First-principles data

When the Si-Al pair (Si_Ga–Al_Ga) in IGZO (InGaZnO4) (P2/m, no. 10) (Ga and Zn ordered in rows, charge +1, atom: Al with 4 O at 1.74 to 1.80 Å, part of the defect) is calculated with PBEsol ΔSCF on r²SCAN geometries (remark: such values missed their lab check, which had only other elements), the Al 2p core-level shift with respect to Al_Ga in the 0 charge state is 0.06 eV.